ScF3 (Pm-3m), neutral v_Sc, Sc-rich by r2SCAN => formation energy E_f 20.57 eV
double perovskite NbDySr2O6, neutral v_Nb, Nb-rich by r2SCAN => formation energy E_f 16.80 eV
MnSrSbF (P4/nmm), neutral v_Mn, Mn-rich by r2SCAN => formation energy E_f 1.96 eV
Ta3Bi7O18 (P1), neutral v_O, site 1a at 0.74 0.53 0.06, O-rich by r2SCAN => formation energy E_f 3.12 eV